Computed values

* delta′-NbN, Ge substituting for Nb (GeNb), 1/18 substitution: HSE06 hybrid DFT density of states within about 0.4 eV of the Fermi energy 0.185 states/eV per atom
* VNi (space group P4/nmm), Co substituting for Ni (Co_Ni), 1/16 substitution: r2SCAN+rVV10 density of states within about 0.4 eV of the Fermi energy 0.836 states/eV per atom
* NbO2I, Br substituting for I (BrI) in a sheet, 25% Br substitution: DFT (PBEsol) calculated largest gap near EF 0.799 eV, calculated HOMO-LUMO energy gap ΔEHL 0.799 eV
* Ba2CaTaO6 (space group C2/m): optB88-vdW density of states within about 0.4 eV of the Fermi energy 0.793 states/eV per atom
* La2LuScO6 (space group P3m1), (11-20) surface plane, t_film = 3.7 Å: HSE06 hybrid DFT average nearest-neighbor distance ⟨dNN⟩ 2.154 Å, height difference between the highest and lowest nuclei in the film 2.868 Å, shortest interatomic distance 2.087 Å
* Pt2GaSi (space group P2_1/m), (001) surface plane, t_film = 12.5 Å: DFT (PBEsol) density of states within about 0.2 eV of the Fermi energy 0.321 states/eV per atom
* TaNb2Si6 (space group C222), (001) surface plane, t_film = 13.1 Å: WC work function Φ 3.98 eV
* Ni2Si (space group Fm-3m): r2SCAN meta-GGA density of states within about 0.2 eV of the Fermi energy 0.669 states/eV per atom, average Fermi velocity 4.425 10⁵ m/s
* Ba4In2O (space group I41/amd), (001) surface, 22.8 Å film: DFT (PBEsol) density of states within about 0.2 eV of the Fermi energy 0.855 states/eV per atom
* Hf2NbGa, (110) surface slab, with a thickness of about 7 Å: HSE06 hybrid DFT density of states within about 0.2 eV of the Fermi energy 0.785 states/eV per atom
* Mg2Nb2O7 (space group C2/m), (010) surface, 13.1 Å film: N12-SX calculated bandgap 5.40 eV
* rhombohedral HoOF, (10-11) surface plane, t_film = 6.4 Å: HSE06 hybrid DFT largest local spin magnetic moment μ_spin 3.939 Bohr magnetons
* Y3IrPdAgIn3 (space group P3), Sn substituting for In (SnIn), 1/9 substitution: r2SCAN meta-GGA density of states within about 0.4 eV of the Fermi energy 0.476 states/eV per atom
* GaSBr (space group Pmn21): DFT-LDA formation energy per atom -1.01 eV/atom
* Mg9LaY2 (space group C2/m), neutral Mg on the Y site (MgY), 36-atom simulation cell, with respect to the elemental phases: r2SCAN meta-GGA formation enthalpy 0.46 eV
* NaHF2 (space group Pnnm), neutral vacancy on the F sublattice (VF), supercell size: 32 atoms: r2SCAN meta-GGA calculated largest gap near EF 3.118 eV, calculated HOMO-LUMO energy gap ΔEHL 2.642 eV